DFT results

Calculations on C₄H₈N₁₂S₆ (P2₁/c, #14) with PBEsol+D3(BJ) yield an effective mass of electrons of 2.47 m_e. Calculations on In₃Ga₂AlP₆ (Pm, #6) (+6.75% shear strain between [010] and [100]) with r2SCAN meta-GGA yield an effective mass of electrons of 0.20 m_e. With r²SCAN+D3(BJ), we obtain for C₆H₆INO (P2₁, #4) (remark: doubtful) an effective mass of electrons of 4.81 m_e. Calculations on MgHg₇O₈ (Cm, #8) with r2SCAN meta-GGA yield an effective mass of electrons of 0.43 m_e.